compound; space group; functional; calculated band gap [eV]
Y2TiPt3Ga4; P-4m2; r²SCAN; 0.0